Computed values

When the (110) surface of Ca3Mg4La (P4/mmm) (8.3 Å film) is calculated with GGA-PBEsol, the surface energy is 0.70 J/m2.

We ran HSE on the (0001) surface of Ni3AuSb8 (R-3) (3.6 Å film) (remark: doubtful: it includes the strain energy of another functional's geometry) and found that its surface energy is 0.50 J/m2.

When a PtIn5(100) slab (P21/m) (8.3 Å film) is calculated with r²SCAN, the surface energy is 0.58 J/m2.

We ran PET-OMat-S (machine-learned potential) on a RhPt8Al2(001) slab (C2/m) (11.8 Å film) and found that its surface energy is 1.71 J/m2.

We ran GGA-PBEsol on a TiW2NbO8(100) slab (Cmmm) (10.1 Å film) and found that its surface energy is 1.25 J/m2.

We ran MS-PBEl on the (110) surface of CaPdBi (F-43m) (9.5 Å film) (remark: doubtful: it includes the strain energy of another functional's geometry) and found that its surface energy is 0.68 J/m2.

When a Fe5Ni6Cu(010) slab (Cmmm) (15.8 Å film) is calculated with GGA-PBEsol, the surface energy is 2.78 J/m2.

We ran r2SCAN+rVV10 on the (110) surface of Zn2SeTe (I-42d) (6.2 Å film) and found that its surface energy is 0.50 J/m2.